ordered AuIn0.5Al0.5 (space group No. 166) by r²SCAN -> plasma energy ħω_p 7.53 eV, rms electron group velocity at E_F 11.2 ×10⁵ m/s, ρ·λ 10.3 ×10⁻¹⁶ Ω m², smallest principal plasma frequency 7.22 eV, maximum plasma energy ħω_p 8.10 eV, ρ_0λ along the best axis 8.97 ×10⁻¹⁶ Ω m²
Y6RhSe5 (space group No. 12) by r²SCAN -> plasma energy ħω_p 1.89 eV, rms electron group velocity at E_F 2.39 ×10⁵ m/s, ρ·λ 35.2 ×10⁻¹⁶ Ω m², smallest principal plasma frequency 1.57 eV, maximum plasma energy ħω_p 2.06 eV, ρ_0λ along the best axis 29.9 ×10⁻¹⁶ Ω m²
YScCo2Ge2 (space group No. 164) by r²SCAN -> plasma energy ħω_p 3.71 eV, rms electron group velocity at E_F 5.02 ×10⁵ m/s, ρ·λ 18.8 ×10⁻¹⁶ Ω m², smallest principal plasma frequency 3.12 eV, maximum plasma energy ħω_p 3.97 eV, ρ_0λ along the best axis 16.0 ×10⁻¹⁶ Ω m²
BaPdAl (space group No. 198) by r²SCAN -> plasma energy ħω_p 3.01 eV, rms electron group velocity at E_F 3.91 ×10⁵ m/s, ρ·λ 23.2 ×10⁻¹⁶ Ω m²
Ag4Br2Cl5 (space group No. 2) by r2SCAN+rVV10 -> plasma energy ħω_p 2.02 eV, rms electron group velocity at E_F 3.04 ×10⁵ m/s, ρ·λ 42.2 ×10⁻¹⁶ Ω m², smallest principal plasma frequency 0.71 eV, maximum plasma energy ħω_p 3.33 eV, ρ_0λ along the best axis 16.9 ×10⁻¹⁶ Ω m²
Sc3Cu2Al7 (space group No. 166) by r²SCAN -> plasma energy ħω_p 3.61 eV, rms electron group velocity at E_F 4.50 ×10⁵ m/s, ρ·λ 18.1 ×10⁻¹⁶ Ω m², smallest principal plasma frequency 3.34 eV, maximum plasma energy ħω_p 3.74 eV, ρ_0λ along the best axis 16.9 ×10⁻¹⁶ Ω m²
ZnZr6N3 (space group P21/m) by r²SCAN -> plasma energy ħω_p 2.35 eV, rms electron group velocity at E_F 2.72 ×10⁵ m/s, ρ·λ 26.8 ×10⁻¹⁶ Ω m², smallest principal plasma frequency 1.59 eV, maximum plasma energy ħω_p 3.17 eV, ρ_0λ along the best axis 16.0 ×10⁻¹⁶ Ω m²
RhIr2Ga4 (space group I4/mmm) by r²SCAN -> plasma energy ħω_p 4.81 eV, rms electron group velocity at E_F 5.95 ×10⁵ m/s, ρ·λ 13.6 ×10⁻¹⁶ Ω m², smallest principal plasma frequency 4.14 eV, maximum plasma energy ħω_p 5.11 eV, ρ_0λ along the best axis 12.1 ×10⁻¹⁶ Ω m²